formula & space group & system & functional & remark & result \\
\hline
zinc-blende Si$_{0.5}$Ge$_{0.5}$ & - & Ga$_\text{Si}$-Ga$_\text{Si}$ complex, an ordered alloy & r²SCAN & - & E$_{bind}$ for (Ga$_\text{Si}$-Ga$_\text{Si}$)$^{-2}$ formed from Ga$_\text{Si}^{-1}$ + Ga$_\text{Si}^{-1}$ (energy cost of separating the pair) -0.30 eV \\
monoclinic HfO2 & P21/c & Ti on Hf's site next to interstitial N & r²SCAN & a lower state of Ti_Hf–N_i(-4) may be missing; Ti_Hf–N_i can rearrange into a lower defect; N_i(-3) can rearrange into a lower defect; the host may rearrange around N_i(-3); N_i can rearrange into a lower defect & E$_{bind}$ for (Ti$_\text{Hf}$-N$_\text{i}$)$^{-4}$ formed from Ti$_\text{Hf}^{-1}$ + N$_\text{i}^{-3}$ (energy cost of separating the pair) -0.19 eV \\
diamond cubic Si & Fd$\bar{3}$m, no. 227 & Zn$_\text{Si}$-Si$_\text{i}$ complex & HSE & Zn_Si–Si_i(+2) has rearranged away from the named sites & E$_{bind}$ for (Zn$_\text{Si}$-Si$_\text{i}$)$^{+2}$ formed from Zn$_\text{Si}^{0}$ + Si$_\text{i}^{+2}$ (energy cost of separating the pair) 3.63 eV \\
3C-SiC & - & B$_\text{Si}$-O$_\text{C}$ complex & r²SCAN & - & E$_{bind}$ for (B$_\text{Si}$-O$_\text{C}$)$^{+1}$ formed from B$_\text{Si}^{-1}$ + O$_\text{C}^{+2}$ (energy cost of separating the pair) 2.46 eV \\
cubic In$_2$O$_3$ & - & Mg$_\text{In}$-Sn$_\text{In}$ complex & HSE & the host may rearrange around Mg_In(+1) & E$_{bind}$ for Fermi level at the host's own trapped hole's level (energy cost of separating the pair) -0.08 eV \\
baddeleyite (ZrO$_2$) & - & Ge$_\text{Zr}$-Ta$_\text{Zr}$ complex & HSE & some electrons of Ge_Zr–Ta_Zr(-2) may be the host's own & E$_{bind}$ for n-type limit, E$_F$ = E$_c$ (energy cost of separating the pair) 0.12 eV \\
quartz (SiO$_2$) & P3$_2$21, no. 154 & Ga$_\text{Si}$-Zr$_\text{Si}$ complex & PBE0 & the host may rearrange around Ga_Si–Zr_Si(+1) & E$_{bind}$ for (Ga$_\text{Si}$-Zr$_\text{Si}$)$^{+1}$ formed from Ga$_\text{Si}^{+1}$ + Zr$_\text{Si}^{0}$ (energy cost of separating the pair) 0.29 eV \\
wurtzite GaN & P6$_3$mc, no. 186 & Ge$_\text{Ga}$-Mn$_\text{Ga}$ complex & HSE & - & E$_{bind}$ for (Ge$_\text{Ga}$-Mn$_\text{Ga}$)$^{+2}$ formed from Ge$_\text{Ga}^{+1}$ + Mn$_\text{Ga}^{+1}$ (energy cost of separating the pair) -0.31 eV; E$_{bind}$ for (Ge$_\text{Ga}$-Mn$_\text{Ga}$)$^{+1}$ formed from Ge$_\text{Ga}^{+1}$ + Mn$_\text{Ga}^{0}$ (energy cost of separating the pair) 0.11 eV; E$_{bind}$ for (Ge$_\text{Ga}$-Mn$_\text{Ga}$)$^{0}$ formed from Ge$_\text{Ga}^{+1}$ + Mn$_\text{Ga}^{-1}$ (energy cost of separating the pair) 0.53 eV \\
cubic Y$_2$O$_3$ & - & Ge$_\text{Y}$-Hf$_\text{Y}$ complex & r²SCAN & - & E$_{bind}$ for (Ge$_\text{Y}$-Hf$_\text{Y}$)$^{+2}$ formed from Ge$_\text{Y}^{+1}$ + Hf$_\text{Y}^{+1}$ (energy cost of separating the pair) -0.09 eV; E$_{bind}$ for (Ge$_\text{Y}$-Hf$_\text{Y}$)$^{0}$ formed from Ge$_\text{Y}^{-1}$ + Hf$_\text{Y}^{+1}$ (energy cost of separating the pair) 0.60 eV \\
HfSiO$_4$ & I4$_1$/amd, no. 141 & N$_\text{O}$-H$_\text{i}$ complex & PBE0 & N_O–H_i(-2) is lower with its parts further apart & E$_{bind}$ for (N$_\text{O}$-H$_\text{i}$)$^{-2}$ formed from N$_\text{O}^{-1}$ + H$_\text{i}^{-1}$ (energy cost of separating the pair) -0.48 eV \\
monoclinic Ga$_2$O$_3$ & - & N$_\text{O}$-Si$_\text{Ga}$ complex & HSE & - & E$_{bind}$ for E$_F$ = E$_v$ + E$_g$/2 (energy cost of separating the pair) 0.09 eV; E$_{bind}$ for n-type limit, E$_F$ = E$_c$ (energy cost of separating the pair) 0.47 eV; E$_{bind}$ for neutral pair from neutral constituents (energy cost of separating the pair) 2.18 eV \\
alpha-Al$_2$O$_3$ & - & F$_\text{O}$-Va$_\text{O}$ complex & PBE0 & - & E$_{bind}$ for (F$_\text{O}$-Va$_\text{O}$)$^{+3}$ formed from F$_\text{O}^{+1}$ + Va$_\text{O}^{+2}$ (energy cost of separating the pair) -0.63 eV; E$_{bind}$ for (F$_\text{O}$-Va$_\text{O}$)$^{+2}$ formed from F$_\text{O}^{+1}$ + Va$_\text{O}^{+1}$ (energy cost of separating the pair) -0.39 eV; E$_{bind}$ for (F$_\text{O}$-Va$_\text{O}$)$^{+1}$ formed from F$_\text{O}^{+1}$ + Va$_\text{O}^{0}$ (energy cost of separating the pair) 0.05 eV; E$_{bind}$ for (F$_\text{O}$-Va$_\text{O}$)$^{0}$ formed from F$_\text{O}^{+1}$ + Va$_\text{O}^{-1}$ (energy cost of separating the pair) 1.27 eV; E$_{bind}$ for (F$_\text{O}$-Va$_\text{O}$)$^{-1}$ formed from F$_\text{O}^{-1}$ + Va$_\text{O}^{0}$ (energy cost of separating the pair) 1.32 eV \\
quartz-type GeO$_2$ & - & H$_\text{i}$-H$_\text{i}$ complex & HSE & - & E$_{bind}$ for Fermi level at the host's own trapped hole's level (energy cost of separating the pair) -0.61 eV; E$_{bind}$ for E$_F$ = E$_v$ + E$_g$/2 (energy cost of separating the pair) -0.61 eV; E$_{bind}$ for neutral pair from neutral constituents (energy cost of separating the pair) 2.59 eV \\
zinc-blende GaAs & F-43m & Ga on As's site next to Mg on Ga's site & HSE & - & E$_{bind}$ for p-type limit, E$_F$ = E$_v$ (energy cost of separating the pair) 0.71 eV; E$_{bind}$ for E$_F$ = E$_v$ + E$_g$/2 (energy cost of separating the pair) 0.34 eV; E$_{bind}$ for n-type limit, E$_F$ = E$_c$ (energy cost of separating the pair) -0.92 eV; E$_{bind}$ for neutral pair from neutral constituents (energy cost of separating the pair) 0.84 eV \\
wurtzite AlN & P6$_3$mc, no. 186 & B$_\text{Al}$-Ge$_\text{Al}$ complex & HSE & - & E$_{bind}$ for p-type limit, E$_F$ = E$_v$ (energy cost of separating the pair) -0.46 eV; E$_{bind}$ for E$_F$ = E$_v$ + E$_g$/2 (energy cost of separating the pair) 0.08 eV; E$_{bind}$ for n-type limit, E$_F$ = E$_c$ (energy cost of separating the pair) 0.67 eV; E$_{bind}$ for neutral pair from neutral constituents (energy cost of separating the pair) 0.43 eV \\
β-Si$_3$N$_4$ & - & Al$_\text{Si}$-Si$_\text{N}$ complex & HSE & Al_Si–Si_N(+4) may not be converged & E$_{bind}$ for (Al$_\text{Si}$-Si$_\text{N}$)$^{+4}$ formed from Al$_\text{Si}^{0}$ + Si$_\text{N}^{+2}$ + 2 h⁺ (energy cost of separating the pair) 3.56 eV \\
cubic InP & F$\bar{4}$3m, no. 216 & C$_\text{P}$-Mg$_\text{In}$ complex & r²SCAN & - & E$_{bind}$ for (C$_\text{P}$-Mg$_\text{In}$)$^{-2}$ formed from C$_\text{P}^{-1}$ + Mg$_\text{In}^{-1}$ (energy cost of separating the pair) -0.40 eV \\
InGaZnO$_4$ & P2/m, no. 10 & Al$_\text{Ga}$-Li$_\text{Zn}$ complex, an ordered alloy & HSE & - & E$_{bind}$ for p-type limit, E$_F$ = E$_v$ (energy cost of separating the pair) -0.04 eV; E$_{bind}$ for E$_F$ = E$_v$ + E$_g$/2 (energy cost of separating the pair) 0.03 eV; E$_{bind}$ for n-type limit, E$_F$ = E$_c$ (energy cost of separating the pair) 0.03 eV; E$_{bind}$ for neutral pair from neutral constituents (energy cost of separating the pair) -0.08 eV \\
zinc-blende GaP & F-43m & N on P's site next to a vacancy of Ga & HSE & N_P–v_Ga can rearrange into a lower defect; v_Ga can rearrange into a lower defect & E$_{bind}$ for (N$_\text{P}$-Va$_\text{Ga}$)$^{0}$ formed from N$_\text{P}^{0}$ + Va$_\text{Ga}^{0}$ (energy cost of separating the pair) 0.05 eV; E$_{bind}$ for (N$_\text{P}$-Va$_\text{Ga}$)$^{-1}$ formed from N$_\text{P}^{0}$ + Va$_\text{Ga}^{-1}$ (energy cost of separating the pair) 0.45 eV; E$_{bind}$ for (N$_\text{P}$-Va$_\text{Ga}$)$^{-2}$ formed from N$_\text{P}^{0}$ + Va$_\text{Ga}^{-2}$ (energy cost of separating the pair) 0.44 eV; E$_{bind}$ for (N$_\text{P}$-Va$_\text{Ga}$)$^{-3}$ formed from N$_\text{P}^{0}$ + Va$_\text{Ga}^{-3}$ (energy cost of separating the pair) 0.51 eV \\
ordered Hf$_{0.5}$Zr$_{0.5}$O$_2$ & Pc, no. 7 & F$_\text{O}$-W$_\text{Hf}$ complex, an ordered alloy & r²SCAN & - & E$_{bind}$ for (F$_\text{O}$-W$_\text{Hf}$)$^{+3}$ formed from F$_\text{O}^{+1}$ + W$_\text{Hf}^{+2}$ (energy cost of separating the pair) -0.43 eV; E$_{bind}$ for (F$_\text{O}$-W$_\text{Hf}$)$^{+2}$ formed from F$_\text{O}^{+1}$ + W$_\text{Hf}^{+1}$ (energy cost of separating the pair) -0.24 eV; E$_{bind}$ for (F$_\text{O}$-W$_\text{Hf}$)$^{+1}$ formed from F$_\text{O}^{+1}$ + W$_\text{Hf}^{0}$ (energy cost of separating the pair) -0.01 eV; E$_{bind}$ for (F$_\text{O}$-W$_\text{Hf}$)$^{0}$ formed from F$_\text{O}^{+1}$ + W$_\text{Hf}^{-1}$ (energy cost of separating the pair) 0.29 eV; E$_{bind}$ for (F$_\text{O}$-W$_\text{Hf}$)$^{-1}$ formed from F$_\text{O}^{+1}$ + W$_\text{Hf}^{-2}$ (energy cost of separating the pair) 0.57 eV \\
zircon-type ZrSiO$_4$ & - & P$_\text{Si}$-P$_\text{Si}$ complex & HSE & - & E$_{bind}$ for (P$_\text{Si}$-P$_\text{Si}$)$^{+2}$ formed from P$_\text{Si}^{+1}$ + P$_\text{Si}^{+1}$ (energy cost of separating the pair) -0.24 eV; E$_{bind}$ for (P$_\text{Si}$-P$_\text{Si}$)$^{0}$ formed from P$_\text{Si}^{-1}$ + P$_\text{Si}^{+1}$ (energy cost of separating the pair) 0.25 eV; E$_{bind}$ for (P$_\text{Si}$-P$_\text{Si}$)$^{-2}$ formed from P$_\text{Si}^{-1}$ + P$_\text{Si}^{-1}$ (energy cost of separating the pair) -0.17 eV \\